Crystal & Space group & System & Theory & Remark & Result \\
\hline
Sc₃Ga & Immm & - & DFT-PBEsol & - & computed band gap 0.00 eV \\
CsKNb₂O₆ & Amm2 & - & MS0 & doubtful & electron effective mass 0.93 electron masses \\
Ta₂W₃TiC₆ & P4mm & - & PET-OMat-S (machine-learned potential) & - & lowest optical phonon at the zone centre (negative if imaginary) 70.09 cm⁻¹ \\
In2AgSb & P4/mmm & - & DFT-PBEsol & - & density of states within about 0.2 eV of the Fermi level 0.441 states/eV per atom; mean Fermi velocity 9.778 10⁵ m/s \\
SrCaPd₂CuGe₃ & P1 & +1% [001] uniaxial strain & DFT-PBEsol & - & volume 19.6 Å³ per atom \\
orthorhombic BaTiO₃ & - & +1.8% shear deformation between [001] and [010] & DFT-HSE06 & doubtful & hole mass (harmonic mean over directions) 1.224 m_e \\
CaTl₂Bi₂ & Cmcm & - & HISS & doubtful: it relaxed to a cell whose proportions differ from the given one's by over 8% & computed band gap 0.00 eV \\
LaSn₂BiO₆ & R3̄ & - & LAK & - & hole mass (harmonic mean over directions) 1.923 m_e \\
Sr₂Pt₄AgBi₃ & P4̄m2 & - & DFT-PBEsol & - & density of states within about 0.2 eV of the Fermi level 0.459 states/eV per atom \\
CdY₂GaO & P4/mmm & - & MACE-MPA-0 (machine-learned potential) & - & lowest optical phonon at the zone centre (negative if imaginary) -45.18 cm⁻¹ \\
Sc₆GaSi & P6̄m2 & - & DFT-r2SCAN & - & volume 20.5 Å³ per atom \\
Cu₂NiSn & R3m & at 5 GPa & DFT-r2SCAN & - & lattice constant a 4.197 Å; lattice constant c 20.59 Å; density 9.659 g/cm³; mean distance to the nearest neighbour 2.536 Å; shortest distance from Sn to its first shell of neighbours 2.525 Å; longest distance from Sn to its first shell of neighbours 3.031 Å \\
CoAu₂SnIn & P3m1 & - & MACE-MPA-0 (machine-learned potential) & - & bulk modulus 80 GPa \\
MnGe₄Se₅ & I4 & - & DFT-HSE06 & not the ground state & largest spin moment on one atom 4.471 μB \\
IrCo₂RuSi₄ & Pmmm & at 10 GPa & DFT-r2SCAN & - & lattice constant a 3.216 Å; lattice constant b 3.753 Å; lattice constant c 7.516 Å; density 9.580 g/cm³; mean distance to the nearest neighbour 2.459 Å; shortest distance from Si to its first shell of neighbours 2.453 Å \\
Hf₂TiN & Cmmm & - & DFT-HSE06 & - & formation energy -0.83 eV per atom \\